* non-crystalline In–Ga–Zn oxide with [In]:[Ga]:[Zn] = 1:1:2, O atom (bonded to 2 In and 1 Ga; 3.56 Å from the defect) at an O vacancy holding one H (charge -1; as H on metal; the missing O was bonded to 1 In, 1 Ga and 2 Zn; nearest metals In at 1.6 Å, Ga at 1.6 Å, Zn at 2.5 Å, Ga at 2.9 Å and Zn at 2.9 Å): r2SCAN meta-GGA (remark: such values missed their lab check; a learned potential made the glass; metals trap two of the electrons, and in HSE06 such forms are almost never as stable as charge +1; the sign means little, as η is near 1) quadrupole coupling C_Q of ¹⁷O 4.09 MHz, field-gradient asymmetry η 0.97
* non-crystalline In–Ga–Zn oxide with [In]:[Ga]:[Zn] = 1:4:1, O atom (bonded to 1 In, 1 Ga and 1 Zn at 1.83 to 2.15 Å), quenched structure 8, no defects: r²SCAN with semicore states (remark: such values missed their lab check; a learned potential made the glass) quadrupole coupling C_Q of ¹⁷O 5.03 MHz